DFT results

formula, space group, theory, lowest ω_opt(Γ) (< 0 if imaginary) [cm⁻¹]
LiSbSe2, Cm, r²SCAN, 25.32